clean NiSi(010) slab (Miller indices referred to the Pnma cell with b shortest), surface Si atom (bonded to 4 Ni and Si, and to Ti of the adsorbate; 0.1 Å below the adsorbate-free surface's top heavy atom) beside reacted TiBr4 (split into Br3Ti (on Ni and Si) and Br (on Si)), surface concentration Γ = 0.89 nm⁻² by r²SCAN+rVV10 (remark: the thin slab distorts; the surface is metastable, as it has a lower form; other products may be lower) → shortest Si-Ni bond distance 2.29 Å, longest Si-Ni bond distance 2.57 Å, d_Si-Si 2.51 Å, Si–Ti(ads) bond length 2.45 Å
cleavage of the Si–Sb bond between SiH$_2$(OH) and SbH$_2$ by NH$_2$O⁻ (aq), cluster model of antimony-doped Si, with 3 extra explicit water molecules and 1 M etchant, via an associative route by ωB97M-V/C-PCM//B3LYP-D4 (remark: this method missed its lab check) → Gibbs free energy of activation ΔG‡ at 25 °C for the greatest climb from the reactants or any previously reached minimum 39.4 kJ mol⁻¹, log10(k$_{Eyring}$/s⁻¹) per bond at 25 °C with 1 mol/L etchant 5.9
4H-SiC in P63mc, Mg on Si's site next to a vacancy of C, 4H polytype, charge -1, Cs symmetry, local vibrational mode: the highest of 3, mostly of atoms other than the defect's Mg, in a phonon gap by DFT (r2SCAN) (remark: its lab check passed, but had no case like this) → harmonic wavenumber ν̃ 701 1/cm, harmonic vibrational wavenumber after ²⁴Mg → ²⁶Mg substitution of the defect Mg atom 700 1/cm
amorphous In-Ga-Zn oxide (In:Ga:Zn = 3:1:1), In atom (bonded to 4 O; to 5 O without the defect; 2.46 Å from the defect) at an O vacancy holding two H (charge +2; as one H on metal and a hydroxyl; the missing O was bonded to 4 In; nearest metals In at 2.1 Å, In at 2.5 Å, In at 2.6 Å, In at 3.1 Å and In at 3.7 Å) by LAK on r²SCAN geometries (remark: such values missed their lab check, which had only other elements; a learned potential made the glass) → ¹¹⁵In nuclear quadrupole coupling constant (C_Q) -276 MHz
amorphous In-Zn oxide (In:Zn = 1:2), Zn atom (bonded to 4 O; 2.92 Å from the defect) at an O vacancy (charge +2; the missing O was bonded to 1 In and 3 Zn; nearest metals Zn at 2.1 Å, Zn at 2.3 Å, In at 2.6 Å, Zn at 2.9 Å and Zn at 2.9 Å) by DFT (r2SCAN) (remark: such values missed their lab check; a learned potential made the glass) → ⁶⁷Zn NMR quadrupolar coupling parameter C_Q 23.3 MHz, EFG tensor asymmetry 0.50
Si-site vacancy close to the SiO$_2$/4H-SiC interface, model 3 with SiO$_2$ on both polar faces, Si-terminated (0001) 4H-SiC/SiO$_2$ interface 1, site 3.2 Å from it on the 4H-SiC side, bonded to 4 C by HISS (remark: one site in one model; the defect moves or rebonds away from this site; the same calculation in HSE06 missed its lab check) → thermodynamic charge-state transition energy (+2/+1) measured from the valence band top of 4H-SiC 1.28 eV
Si$_3$H$_8$* → SiH$_3$SiH$_2$* + SiH$_3$* on silicon-terminated tetragonal WSi$_2$(112) with 18.5 preadsorbed W/nm², surface cell area 1.24 nm² by r²SCAN+rVV10//rev-vdW-DF2 (remark: the same calculation in rev-vdW-DF2 missed its lab check on clean surfaces' barriers; the layer is metastable; no saddle, as the path falls straight to the products; a reactant or product has no intact minimum; further bonds break past the saddle) → barrier along the proposed path, relative to the gas-phase reactant -7.72 eV
w-AlN, defect pair of Ga on the Al site and an Al-site vacancy (GaAl–VAl), charge 0, spin 3/2, about Cs symmetry, nucleus: Al with 4 N at 1.86 to 1.89 Å, 3.76 Å from the atom with the most spin, mean of 2 alike by hybrid DFT (HSE06) → quadrupole coupling constant C$_Q$(²⁷Al) -2.56 MHz, asymmetry parameter of the electric-field-gradient (EFG) tensor 0.57, spin density integrated over the atom's Voronoi cell 0.000 electrons, s-orbital spin population in the atom's PAW sphere -0.003 electrons, p contribution to the site's PAW-sphere spin magnetisation -0.004 electrons, integrated d spin density inside the atomic PAW sphere 0.004 electrons
hexagonal gallium phosphide GaP in P6$_3$mc, No. 186, hexagonal wurtzite, tensile loading parallel to [0001], cell otherwise free to deform by DFT (PBEsol) → Cauchy stress at 15% tensile strain 16.2 GPa, Cauchy stress at 17.5% tensile strain 15.9 GPa, Cauchy stress at 20% tensile strain 14.3 GPa
amorphous indium gallium zinc oxide with an atomic ratio of In:Ga:Zn = 3:1:2, O atom (bonded to 1 In and 3 Zn; 2.84 Å from the defect) at interstitial H (charge -1; as a hydroxyl; nearest metals In at 2.5 Å, In at 2.6 Å, Zn at 2.6 Å, Zn at 2.7 Å and Zn at 2.7 Å) by DFT (r2SCAN) (remark: such values missed their lab check; a learned potential made the glass; metals trap two of the electrons, and in HSE06 such forms are almost never as stable as charge +1; includes a lasting rearrangement of the glass) → ¹⁷O quadrupolar coupling constant C_Q -2.40 MHz, EFG tensor asymmetry 0.20
monoclinic HfO$_2$ in P2$_1$/c, No. 14, defect pair of N on the O site and Y on the Hf site (NO–YHf), charge-state-specific ground-state geometry by DD-r²SCAN (remark: not checked against measurements) → charge-state transition level (4+/3+) referenced to the VBM 0.89 eV, pressure coefficient of the (+4/+3) transition level relative to the valence band maximum -18 meV/GPa, d(E$_C$ − E$_T$)/dp, +4/+3 level 26 meV/GPa
clean Cu(110), N atom (in H3N2; bonded to H and N, and to 2 Cu of the surface) of the adsorbed product of the step N2H4 → NHNH2* + H* (N2H4 dissociates at a bond to H), surface concentration Γ = 0.93 nm⁻² by r²SCAN on r²SCAN+rVV10 geometries (remark: the product may have lower forms) → Bader effective charge of nitrogen in the ground state -0.83 e, Bader charge of N with the core hole (hole charge included) -0.86 e, core-hole-induced increase in the adsorbate's Bader electron count (overestimates CT) 0.58
aqueous conversion of [La(C2O4)(OH)(H2O)5] (distorted dodecahedral, singlet, ligand bound by 2 carboxyl O) to [La(C2O4)(OH)(H2O)4] (pentagonal bipyramidal, singlet, ligand bound by 2 carboxyl O), balanced by liquid water; ligand, in any protonation state: oxalate by r²SCAN-D4/SMD//B3LYP-D4 with no outer waters (remark: not checked against measurements) → standard ΔG at 25 °C -1.5 kJ mol⁻¹
cubic Ir-Al compound IrAl in Pm-3m, No. 221, Sb diffusing by the vacancy mechanism, Ir-site substitutional–vacancy pair, vacancy also on the Ir site by DFT (r2SCAN) (remark: not checked against measurements; the ideal crystal is unstable in this method; may not be converged with the cell's size) → solute–vacancy binding enthalpy at 0 K (positive when the pair is bound) 0.39 eV
gaseous Rh(C5Me5)(C2H4), name: (ethylene)(pentamethylcyclopentadienyl)rhodium by G0W0@ωB97X-D3(BJ)//ωB97X-D3(BJ) (remark: not checked against measurements) → binding energy of occupied level 25, counted from the highest, with levels of like energy grouped 26.9 eV
H$_3$O⁺-mediated Si–N hydrolysis in the SiN_x cluster model SiF$_3$-N(SiH$_3$)$_2$ in aqueous acid, microsolvated with 1 extra H2O, 1 mol·L⁻¹ etchant, associative (via adduct) by LC-ωPBE-D3(BJ)/SMD//B3LYP-D4 (remark: this method missed its lab check; with so few waters the separated reactants lie too high, so the etchant seems too reactive) → relative Gibbs energy of the post-reaction complex (25 °C, separated reactants as zero) -8.2 kJ mol⁻¹
InGaZnO$_4$ with an amorphous structure, O atom (bonded to 1 In, 1 Ga and 2 Zn; 2.81 Å from the defect) at an O vacancy with one H 2.7 Å away (charge -1; as H on metal; the missing O was bonded to 1 In and 3 Zn; the metals nearest to the vacant site are In at 1.4 Å, Zn at 2.2 Å, Zn at 2.4 Å, Zn at 3.0 Å and In at 3.2 Å) by DFT (r2SCAN) (remark: not checked against measurements; a learned potential made the glass; metals trap two of the electrons, and in HSE06 such forms are almost never as stable as charge +1; includes a lasting rearrangement of the glass; without the cell's charged background, about 0.2 eV higher per unit of positive charge; with the core hole its sign may differ) → initial-state O 1s core-level binding energy shift relative to the O average in the defect-free film 0.18 eV, defect-induced initial-state shift in the O 1s binding energy of the same atom 0.15 eV
cubic BP in F-43m, No. 216, tensile axis ∥ [110], all other σ$_{ij}$ = 0 by DFT (r2SCAN) (remark: past the first instability in r2SCAN) → strain perpendicular to both the pulling direction and [001] at 22.5% axial extension -0.2 %, strain perpendicular to both the pulling direction and [001] at 25% axial extension -0.2 %, strain perpendicular to both the pulling direction and [001] at 27.5% axial extension -0.3 %, strain perpendicular to both the pulling direction and [001] at 30% axial extension -0.3 %, strain perpendicular to both the pulling direction and [001] at 32.5% axial extension -0.4 %
regular Hf-O bond near the Hf$_{0.5}$Zr$_{0.5}$O$_2$(100) (orthorhombic)/SiO$_2$ (amorphous) interface, 0.2 Å into the orthorhombic Hf0.5Zr0.5O2 from interface 1, total charge 0, reaction: among the atoms of Hf-O + HF, a step that breaks Zr-O, Hf-O, Hf-O, Hf-O, Si-O and F-H and forms Zr-O, Hf-O, Hf-O, Si-F and O-H by hybrid DFT (HSE06) (remark: one path at one site in one model; a more direct path may be much lower; an end point may not be fully relaxed; the path dips below its end; not checked against measurements) → reverse barrier 1.53 eV
α-quartz GeO2 in P3121, P on Ge's site next to Y on Ge's site, charge 0, C1 symmetry, local vibrational mode: the 8th highest of 9, mostly of atoms other than the defect's P, in a phonon gap by DFT (r2SCAN) (remark: its lab check passed, but had no case like this) → harmonic wavenumber ν̃ 383 1/cm, harmonic wavenumber after ¹⁶O → ¹⁸O isotopic substitution of one oxygen atom 1.49 Å from the defect's phosphorus 374 1/cm
gaseous Mn(OH)(Me-amd), name: (N,N'-dimethylacetamidinato)(hydroxo)manganese by binary-encounter-Bethe (BEB) theory on G0W0 levels//ωB97X-D3(BJ) (remark: not checked against measurements) → total electron-impact ionization cross section at the peak 21.7 Å², electron energy at the ionization cross section maximum 80 eV
gallium zinc oxide (amorphous, 1 Ga per 1 Zn), O atom (bonded to 2 Ga and 2 Zn; 3.21 Å from the defect) at an O vacancy (charge 0; the missing O was bonded to 1 Ga and 3 Zn; nearest metals Zn at 1.6 Å, Zn at 1.6 Å, Zn at 1.9 Å, Ga at 2.2 Å and Ga at 3.2 Å) by DFT (r2SCAN) (remark: such values missed their lab check; a learned potential made the glass) → ¹⁷O quadrupolar coupling constant C_Q 1.43 MHz, EFG tensor asymmetry 0.61
O vacancy near the interfaces of HfO$_2$ over SiO$_2$ on Si(110), Si-coordinated site (CN = 2) in a-SiO$_2$, d = 1.2 Å from interface 1, upper Si(110) face in contact with SiO$_2$ by HISS (remark: one site in one model; one charge is only metastable; the defect moves or rebonds away from this site; the same calculation in HSE06 missed its lab check) → (+2/0) charge transition level above the Si VBM -0.28 eV, (0/-1) charge transition level above the Si VBM 1.91 eV
hydroxylated hexagonal La$_2$O$_3$(0001) surface at a coverage of 10.0 OH nm⁻², O atom (bonded to H and C, and to La of the surface; accepting 2 H bonds from O, donating an H bond to O) of intact adsorbed iPrOH, surface concentration Γ = 0.83 nm⁻² by HSE06 ΔSCF on r²SCAN+rVV10 geometries (remark: its lab check passed, but had no case like this; one of several forms of this termination; the surface is metastable, as it has a lower form; a little less sure, as it converged slowly) → O 1s core-level binding energy (CLBE, from the surface's pre-adsorption vacuum level, aligned to one measured peak) 535.81 eV
cyclo-CH$_2$CH$_2$CH$_2$CH$_2$CH$_2$_ads at the Si/Ti-terminated Ti$_5$Si$_3$(0001) surface by detailed balance with unit sticking on optB88-vdW//rev-vdW-DF2 (remark: the same calculation in rev-vdW-DF2 missed its lab check on binding energies; the program warned about an electronic state) → log10(k$_d$/s⁻¹) for desorption at 200 °C 10.8, log10(k$_d$/s⁻¹) for desorption at 300 °C 11.9, log10(k$_d$/s⁻¹) for desorption at 400 °C 12.7
clean InAs(110), reaction Ti(NMe2)4 → Ti(NMe2)3* + NMe2* (dissociative adsorption), 1.57 nm² surface cell by RPBE//r²SCAN+rVV10 (remark: r2SCAN+rVV10 missed its lab check on barriers; a higher saddle may lie on the way; the saddle covers only a later part of the step) → energy barrier measured from the adsorbed state 0.75 eV, E$_{TS}$ relative to separated reactants 1.34 eV, overall energy barrier (largest rise from any state to a later one) 1.34 eV
added fluorine atom in amorphous W$_{64}$B$_{20}$N$_{16}$, average over simulation cells, zero-point energy not included by PBEsol on rescaled r²SCAN geometries (remark: not checked against measurements; a site's energy may be too low, if the glass itself settled; a most stable site has a host atom moved to another place, and a lower one may have been missed; one hop may have a higher saddle; a cell of the glass isn't fully settled; the settled glass's own saddles weren't calculated, which makes the barrier unsure; an unconverged hop may be higher; leaves out a cell with no converged saddle; for H in metallic glasses such barriers are mostly above the measured ones; a learned potential made the glass) → activation energy for diffusion Q$_d$ 3.29 eV
subsurface interstitial O under the ferromagnetic Co(0001) surface, the most weakly bound atom of an adsorbed layer of 4.2 O atoms/nm² (2 per cell), with the others left on the surface, most stable site up to 2.15 Å deep by rev-vdW-DF2 (remark: this method missed its lab check on pure metals) → energy referenced to oxygen adsorbed on the surface 2.34 eV
NiF$_2$ (bulk) in P42/mnm, etch reaction NiF2(s) + pyridine(g) → NiF2(py)(g) (py = pyridine) by HSE06-D3(BJ)//r²SCAN+rVV10 (remark: only r2SCAN+rVV10 has a lab check's verdict) → ΔE$_{rxn}$ per atom removed (overall reaction) 1.77 eV
aqueous conversion of [Y(C6H4O2)2(H2O)4]⁻ (square antiprismatic, singlet, ligand bound by 4 phenolic O) to [Y(C6H4O2)2(H2O)5]⁻ (dodecahedral, singlet, ligand bound by 3 phenolic O), balanced by liquid water; ligand, in any protonation state: catecholate by r²SCAN-D4/SMD//B3LYP-D4 with no outer waters (remark: not checked against measurements) → standard ΔG at 25 °C 10.0 kJ mol⁻¹
monoclinic Ga$_2$O$_3$, Ir on the Ga site (IrGa), charge +2, spin 1, on the Ga site with 6 O at a mean 2.00 Å, about Cs symmetry, nucleus: O with 2 Ga at 1.90 to 2.03 Å and 1 Ir at 1.94 Å, 1.94 Å from the atom with the most spin, mean of 2 alike by r²SCAN on HSE06 geometries → ¹⁷O nuclear quadrupole coupling e²Qq/h -4.67 MHz, spin density integrated over the atom's Voronoi cell 0.165 electrons
bare Si(100) in the buckled-dimer p(2×2) phase, reaction SiH2Cl2 → SiH2Cl* + Cl* (dissociative adsorption), 1.18 nm² supercell by r²SCAN+rVV10 (remark: this method missed its lab check on barriers; a barrierless path may exist) → reaction barrier with respect to the adsorbed initial state 0.07 eV, TS energy relative to isolated reactants -0.40 eV, reverse barrier 1.95 eV, overall energy barrier (largest rise from any state to a subsequent one) 0.07 eV